Computed values

Within DFT (PBEsol), Na<sub>2</sub>Rh intermetallic (space group Fm-3m) (pressure: 4 GPa) is found to have a magnetic moment of 0.00 μB per atom.
paramontroseite VO2 (space group Pnma) was studied in r2SCAN+SOC, where its magnetic moment equals 0.33 μB per atom.
tau-manganese aluminum (space group P4/mmm) was studied in r2SCAN+SOC, where its magnetic moment equals 1.36 μB per atom.
Within v2-sregTM, the tin molybdenum selenide SnMo<sub>3</sub>Se<sub>8</sub> (space group R-3) is found to have a magnetic moment of 0.36 μB per atom.